Calculated properties

Within r²SCAN+U shifted to the HSE06 gap, Mg2MnTaO6 (magnesium manganese tantalum oxide) (space group P1) is found to have a refractive index at 589 nm in a direction 62° from the a axis of 2.01, a n(589 nm) at 15° from c of 2.16 and a refractive index at 589 nm in a direction 32° from the a axis of 2.18.
C16H18S2 (space group P-1) was studied in r²SCAN+rVV10 shifted to the HSE06 gap, where its n (λ = 589 nm, E at 17° to b) equals 1.68, its refractive index at 589 nm in a direction 4° from the a axis equals 1.85 and its n(589 nm) at 14° from c equals 2.06.